First-principles data

HSE06 ΔSCF run on Si2N2O on Si(001), N atom (bonded to 1 H at 1.03 Å and 3 Si at 1.83 to 1.93 Å; 4.6 Å from the defect's centre; 4.7 Å into the amorphous Si2N2O from the other interface) at an O vacancy (charge +2; 2.8 Å into the amorphous Si2N2O from the interface) in a stack (remark: atoms' shifts narrowly missed their lab check; one small model of the interface) finished: ΔE_B(N 1s) referenced to the average line position inside the a-Si₂N₂O layer without the defect = 3.12 eV
PW6B95-D3(BJ)//ωB97X-D3(BJ) run on gas-phase ligand exchange Ti(CH3)2Cp2 + AlH3 → TiH(CH3)2Cp + AlH2Cp (remark: not checked against measurements) finished: 298 K enthalpy of the transition structure for elementary step 2 of 2 on the singlet PES relative to infinitely separated reactants = 10.0 kJ/mol
PBEsol on HSE06 geometries run on rocksalt MgO, complex of a Sc dopant on a Mg site and a Sc dopant on a Mg site (ScMg–ScMg), charge +1, spin 1/2, about D2h symmetry, nucleus: Sc with 6 O at 2.11 to 2.17 Å, part of the defect and with the most spin, mean of 2 alike (remark: transition-metal guests' couplings missed their lab check; the orbital term is left out, and may be large) finished: scandium-45 isotropic hyperfine constant = -37.4 MHz, (A_∥ − a_iso)/2 for the ⁴⁵Sc nucleus = -21.1 MHz
rev-vdW-DF2//r2SCAN+rVV10 run on hydroxylated (101) face of α-cristobalite (SiO₂) bearing 4.9 Q³ silanols per nm², etch step (*NH)Si(CH3)3 + HCl(g) → *NH2 + SiCl(CH3)3(g) (HCl breaking the last Si-N back bond), A_cell = 1.63 nm² (remark: not checked against measurements; a proton is already shared or passed in the adsorbed state) finished: E_ads of the reactant (negative if bound) = -0.87 eV
HSE06 on r2SCAN geometries run on non-crystalline In-Zn oxide of metal composition In:Zn = 2:1, Zn atom (bonded to 5 O at 1.98 to 2.40 Å), melt-quench model no. 4, without defects (remark: such values missed their lab check; a learned potential made the glass) finished: C_Q (e²qQ/h) of ⁶⁷Zn = -17.5 MHz
optB88-vdW//rev-vdW-DF2 run on the reaction Al(Me-amd)(C2H5)2* → Al(C2H5)2* + Me-amd* on Al-terminated Ni2Al3(10-11), Me-amd: N,N'-dimethylacetamidinate (remark: the same calculation in rev-vdW-DF2 missed its lab check) finished: activation energy (E_a) relative to the adsorbed reactant state = 0.88 eV, TS energy vs. gas-phase reactant = -1.57 eV
rev-vdW-DF2 on r2SCAN+rVV10 geometries run on non-crystalline GeSe, reaction Ge-Ge + H2S → Ge-SH + H-Ge of one molecule with one Ge-Ge bond, 3 typical bonds, averaged (remark: barely checked against measurements; a learned potential made the glass; probably about 0.2 eV too low, to judge by coupled cluster on molecules; many such bonds gave no path; at some sites the attacked bond doesn't fully break; at some sites it includes the molecule's move from another atom, where it may react more easily) finished: transition-state energy above the molecule's lowest state beside the bond = 0.68 eV
r2SCAN+rVV10 run on monoclinic ZrO₂(1̄11) hydroxylated to 4.5 bridging OH/nm², reaction O-H* + ZnEt2 → O-ZnEt* + C2H6 (first ligand exchange), A_cell = 1.33 nm² (remark: this method missed its lab check on barriers; a higher saddle may lie on the way; a lower path may exist) finished: activation energy from the adsorbed state = 1.06 eV, ΔE‡ relative to separated reactants = -0.48 eV, backward activation energy from the adsorbed product complex = 1.11 eV, maximum rise in energy from any state to a later one on the full reaction and desorption profile = 1.06 eV
HSE06 run on wurtzite GaN, complex of a Mg dopant on a Ga site and a Li dopant on a Ga site (MgGa–LiGa), spin-polarized, total moment 2 μB at charge state -1 and 1 μB at charge state -2 (remark: the pair isn't bound at some charges) finished: E(−1/−2) - E_VBM = 0.99 eV, E_CBM - E(−1/−2) = 2.22 eV
HSE06 ΔSCF on r2SCAN+rVV10 geometries run on a-Al₂O₃ (7.2 F/nm²), C atom (bonded to 2 H, C and Ga; one of 2 alike) of intact adsorbed GaEt3, surface concentration Γ = 0.90 nm⁻² (remark: not checked against measurements; one small patch, and a learned potential made the glass; the surface is metastable, as it has a lower form; a bond of the surface opens) finished: core-level C 1s binding-energy shift relative to C bonded to 2 H, C and Ga in gaseous GaEt3 = 0.41 eV
r2SCAN run on one additional S atom incorporated in an amorphous Ti₃₅Si₂₂N₄₃ matrix, single cell, lowest-energy site, Ti neighbors at 2.42, 2.45, 2.49 and 2.59 Å (remark: a most stable site has a host atom moved to another place, and a lower one may have been missed; a learned potential made the glass) finished: Bader charge Q_B of sulfur = -1.13 e, S partial volume (approx.) = 22.4 Å3, change in total magnetic moment of the supercell when S is added = -0.43 μ_B, max. displacement u_max of the host atoms (reached by N) = 4.01 Å
harmonic transition-state theory on rev-vdW-DF2 run on elementary step CHCHCCHCHCHCCO* + * → CHCHCCHCHCHC* + CO* on Rh(100) (remark: this method missed its lab check on barriers) finished: log10 k_fwd (s⁻¹) at 200 °C = 6.7, log10 k_fwd (s⁻¹) at 300 °C = 7.9, log10 k_fwd (s⁻¹) at 400 °C = 8.7, log10 of the reverse rate constant in s⁻¹ at 300 °C, per site at unit coverages = 1.0
optB88-vdW//rev-vdW-DF2 run on IrO(hfac) on Ir(100), hfac: hexafluoroacetylacetonate (remark: the same calculation in rev-vdW-DF2 missed its lab check) finished: reaction energy of formation from solid iridium and the gases H₂O, CH₄, HF and H₂ = 8.80 eV
optB88-vdW on rev-vdW-DF2 geometries run on H-passivated Ge(100)-2×1 surface with H–Ge–Ge–H dimers, ordered monolayer of the alkene C8H7F9 (Ge-H* + R-CH=CH2 → Ge-CH2CH2R*, R = 1H,1H,2H,2H-perfluorohexyl), 3.13 molecules per square nanometre, with 2 in the computational cell (remark: not checked against measurements) finished: reaction energy per molecule relative to the uncoated surface and gas-phase molecules (negative = favorable) = -2.06 eV
LC-ωPBE-D3(BJ)/SMD//B3LYP-D4 run on the aqueous cleavage of the Sn-O bond of Sn(OH)3-OGa(OH)2(H2O) (a cluster model of an oxide of In, Ga, Zn or Sn, such as IGZO or ITO) by acid hydrolysis with H3O⁺, 3 further explicit waters, etchant at 1 mol/L, hydrolysis (remark: this method missed its lab check; the metal has fewer neighbors than in many solids, so may react far more easily than its film; the metal may hold too few waters; ωB97M-V's barriers on metals are below measured ones; forms with a further bridge, which can be much lower, were left out) finished: Gibbs energy of activation at 25 °C taken as the largest increase from the reactants or any preceding minimum = 50.7 kJ/mol, log₁₀(k_TST/s⁻¹) per bond (25 °C, [etchant] = 1 M) = 3.9
one-shot HSE06 on r2SCAN+rVV10 orbitals and geometries run on isolated slab with 6 metal-atom layers built from bulk P42/nmc HfO₂ in the (001) orientation, ε_∥ = -1.5% (biaxial), both faces clean, (hkl) in the 3.6 × 3.6 × 5.2 Å setting (remark: not checked against measurements; it may have no barrier to the lower form; only metastable) finished: E_surf (mean of both faces, relative to the equally strained crystal) = 1.30 J m⁻², energy difference ΔE relative to the undeformed monoclinic (P21/c) bulk crystal = 519.4 meV per cation
r2SCAN run on zincblende ZnSe (F4̄3m), interstitial H atom (Hᵢ), charge -1, C2v symmetry, local vibrational mode: the 3rd highest of 3, a bend or wag of H across its bonds to Zn and Zn (remark: the structure may be metastable in r2SCAN) finished: fraction of the mode's kinetic energy localized on the defect's H atom = 0.99, angle between ⟨110⟩ and the displacement of the defect H atom = 0 °
HISS run on interstitial H near the interface of HfO₂/SiO₂ on Si(001), 2.8 Å into amorphous SiO₂ from interface 3 (second SiO₂/HfO₂ interface), bonded to 1 O at charge +1 and to 1 Si at charge -1 (remark: one site in one model; includes a wider rearrangement of the stack; its rebonding leaves an atom further out short of a bond; the same calculation in HSE06 missed its lab check) finished: thermodynamic charge-state transition energy (+1/-1) from the top of the silicon valence band = 0.92 eV
r2SCAN run on Ag transport along the coincidence interface of Ir(111) with SiO₂(0001) (α-quartz, O-terminated), 13:4 surface unit cells, twist angle 13.9°, in-plane strain in SiO₂ of -0.4% and -0.4% (remark: this method missed its lab check; an idealized interface) finished: segregation energy relative to the most stable site in bulk Ir (negative = favourable) = -1.73 eV
PBE0-D3(BJ) on r2SCAN+rVV10 geometries run on amorphous C₉₆H₅₄ (a-C:H, [H] = 36 at.%), reaction C=C + NH3 → C(NH2)-CH of one molecule with one C=C bond, C=C bond length 1.32 Å (typical site), attacked C coordination 3 C, partner C coordination 3 C at angles of 116° and 126° to the bond (remark: barely checked against measurements; the glass is a bond-switching model; probably about 0.2 eV too low, to judge by coupled cluster on molecules) finished: ΔE‡ (relative to the separated gas molecule and glass) = 3.30 eV, transition-state energy above the molecule's lowest state beside the bond = 3.70 eV
rev-vdW-DF2//r2SCAN+rVV10 run on otherwise clean GaAs(110), reaction H2(g) + Cl* → H* + HCl(g) (exchange with a surface group; the molecule's H atom bonds to the surface group's Cl atom, and the rest of the molecule stays on the surface) at a surface Ga atom, a neighbouring As bears H, 1.35 nm² cell (remark: not checked against measurements) finished: reactant adsorption energy (negative if bound) = -0.08 eV, energy change on going from the separated reactants to the separated products = 1.11 eV
rev-vdW-DF2 run on AlClI₂ adsorbed on the mixed aluminum/cobalt-terminated (110) face of CoAl already covered with 6.6 chlorine atoms per square nanometer, slab cell with a surface area of 0.91 nm² (remark: the layer rearranges into a higher form than its reference, and a lower one may exist) finished: shortest Al–Co bond length between adsorbate and surface = 2.37 Å, shortest bond between an Al atom of the adsorbate and an Al atom of the surface = 3.05 Å, shortest Cl–Al bond length between adsorbate and surface = 2.44 Å, shortest I–Al bond length between adsorbate and surface = 2.87 Å, intra-adsorbate Al–Cl bond length = 2.30 Å, longest intra-adsorbate Al-I bond length = 2.68 Å
ωB97M-V/SMD//B3LYP-D4 with no outer waters run on [Ca(H₂SiO₄)(H₂O)₆] dissolved in water, capped octahedral, singlet, ligand bound by 1 O, protonated at O ×2; ligand, in any protonation state: silicate finished: intrinsic atomic orbital (IAO) charge of the Ca atom = 1.77 e, intrinsic atomic orbital (IAO) charge of the H₂SiO₄ ligand = -1.63 e, mean net charge per inner-sphere water molecule in the intrinsic atomic orbital basis = -0.02 e, q_IAO(most positive H) = 0.428 e
ωB97M-V//ωB97X-D3(BJ) run on protolytic cleavage of a ligand from IrF₆ by (CH₃)₂NNH₂ yielding Ir(CH₃N(CH₃)NH)F₅ and HF in the gas phase (remark: this method missed its lab check on activation energies; strong spin-orbit coupling is left out) finished: ΔH‡(298 K) relative to separated reactants on the doublet surface = -17.8 kJ/mol
TASK run on an N dangling bond (backed by three Ga) with added F near the interface of SiO2 on the polar faces of Al0.25Ga0.75N, 1.1 Å into the Al0.25Ga0.75N from interface 2, the N face, (000-1), of Al0.25Ga0.75N against SiO2 (remark: one site in one model; shallow levels aren't counted; a lower structure may be missing; the passivant doesn't stay bonded at the defect; the defect moves or rebonds away from this site; a nearby site is lower; a lower state of another sort isn't counted) finished: preferred charge state in the p-type limit (Fermi level at the Al₀.₂₅Ga₀.₇₅N VBM) = 0.00 e, stable charge state for the Fermi level at the Al₀.₂₅Ga₀.₇₅N conduction band minimum = -2 e
r2SCAN+rVV10 run on hexagonal wurtzite Ga₀.₆₇Sc₀.₃₃N(0001) slab between the Zr-terminated (111) surfaces of two ZrN electrodes shorted together, 8 cation monolayers, zigzag-chain minority-cation order, rs-ZrN epitaxially strained to the film, single-domain state (remark: not checked against measurements; an interface reacted; carriers spilled into the film in r2SCAN+rVV10, so barriers and fields reflect a pinned band edge, not the interface) finished: polarisation perpendicular to the film for its central atomic structure at E = 0, relative to the h-BN-like layered phase = 121.9 μC/cm², displacement field D in the middle of the film = 126.3 μC/cm²
HISS run on interstitial F in a-InGaZnO₄ at a reduced density of 5.53 g/cm³ (remark: a learned potential made the glass; not checked against measurements; a lower hop is often missed; one hop doesn't show how mobile it is) finished: standard deviation over sites of the lowest single-hop barrier for F migration, charge -1 = 0.53 eV
optB88-vdW//rev-vdW-DF2 run on loss of one O atom from adsorbed O₃ to the Ru(0001) surface, leaving O₂* and O*, at a chlorine precoverage of 5.9 atoms per nm², slab cell with a surface area of 1.02 nm² (remark: the same calculation in rev-vdW-DF2 missed its lab check on clean surfaces' barriers; no saddle, as the path falls straight to the products; the top lies below the separated reactants or products) finished: highest energy on the proposed pathway, referenced to products adsorbed on separate slabs = 2.78 eV, maximum energy along the proposed reaction path, relative to the gas-phase reactant = -3.08 eV
RPBE//rev-vdW-DF2 run on CH₃C(CH)O adsorbed on RuAl(110) exposing both Al and Ru atoms (remark: the same calculation in rev-vdW-DF2 missed its lab check) finished: ΔE_form with CH₄, H₂O and H₂ gases as the energy reference = 3.35 eV
rev-vdW-DF2 run on monolayer SnS₂ sliding on monolayer HfS₂ from the antiparallel AbC AcB to the antiparallel AbC BaC configuration, site order bottom to top, uppercase = anion, coherently strained layers (remark: not checked against measurements) finished: peak shear stress τ_max, sliding from the AbC AcB stacking = 375 MPa
r2SCAN run on intermetallic Pd₂Al₃ (P3̄m1), suspended (0001)-oriented film, 2.06 nm in thickness,, 20-atomic-layer slab, both surfaces Al-terminated, unrelaxed spacing of 1.02 Å to the subsurface Pd layer, T = 300 K, transport along [112̄0] (remark: not checked against measurements) finished: width-normalised ballistic conductance for a chemical potential shift of -0.2 eV = 14.2 G₀/nm, width-normalised ballistic conductance for a chemical potential shift of -0.1 eV = 13.6 G₀/nm, width-normalised ballistic conductance for a chemical potential shift of +0.1 eV = 13.5 G₀/nm, width-normalised ballistic conductance for a chemical potential shift of +0.2 eV = 13.6 G₀/nm
HSE06 on r2SCAN+rVV10 geometries run on tetragonal (P42/nmc) ZrO2 with Mg on 3.12% of the cation sites, compensating vacancies on 1.56% of the O sites and uncompensated vacancies on 3.12% of the O sites, stress-free, one quasi-random Zr31MgO61 cell (remark: not checked against measurements) finished: calculated E_gap (counting any defect levels) = 1.66 eV